Task: estimate the r2SCAN result for Y2NiAg (space group Amm2).
Answer: maximum first-shell bond length around yttrium 3.026 Å

Task: estimate the HSE06 result for Y5InN6 (space group P2/m) (biaxially strained by +1.6% in the (010) plane).
Answer: maximum first-shell bond length around yttrium 2.493 Å and relative change in the (010) interplanar spacing -0.795 %

Q: What does r2SCAN give for LaYMo2N6 (space group Amm2) (biaxially strained by -1.5% in the (010) plane)?
A: The maximum first-shell bond length around yttrium is 2.477 Å and the relative change in the (010) interplanar spacing is 1.220 %.

Task: estimate the r2SCAN+D3(BJ) result for Y4Se3SCl4 (space group Fmm2).
Answer: maximum first-shell bond length around yttrium 2.864 Å

Task: estimate the HSE06 result for YMoO3 (space group Pnma) (under uniaxial strain of +2.4% in the [001] direction) (remark: not the ground state).
Answer: maximum first-shell bond length around yttrium 2.797 Å and strain averaged over the two transverse directions -0.823 %

Task: estimate the r2SCAN result for Y2Sc2Se3S (space group Pm) (-1% biaxial strain in the (001) plane).
Answer: maximum first-shell bond length around yttrium 2.959 Å and relative change in the (001) interplanar spacing 0.825 %

Task: estimate the r2SCAN result for RbCdYBr5Cl (space group P1).
Answer: maximum first-shell bond length around yttrium 2.813 Å

Task: estimate the r2SCAN result for YLuO3 (space group Pnma) (biaxially strained by +4.5% in the (001) plane).
Answer: maximum first-shell bond length around yttrium 2.559 Å and relative change in the (001) interplanar spacing -3.672 %

Task: estimate the r2SCAN result for YScInN3 (space group Imm2) (biaxially strained by -1.5% in the (001) plane).
Answer: maximum first-shell bond length around yttrium 2.387 Å and relative change in the (001) interplanar spacing 0.911 %

Q: What does r2SCAN give for M'-yttrium tantalate (space group P2/c) (biaxially strained by +2% in the (100) plane)?
A: The maximum first-shell bond length around yttrium is 2.610 Å and the relative change in the (100) interplanar spacing is -1.320 %.

Q: What does HSE06 give for YScO4 (space group Cm) (pressure: 6 GPa)?
A: The maximum first-shell bond length around yttrium is 2.344 Å and the volumetric change is -3.211 %.

Task: estimate the r2SCAN result for Y3LuB4 (space group Cm) (biaxially strained by +0.8% in the (001) plane).
Answer: maximum first-shell bond length around yttrium 2.735 Å and relative change in the (001) interplanar spacing -0.492 %